Within PBE, Sn2Si (I41/amd) (remark: doubtful: it includes the strain energy of another functional's geometry) is found to have a ΔH<sub>mix</sub> from the I41/amd end members Sn and Si of 100.4 meV atom⁻¹.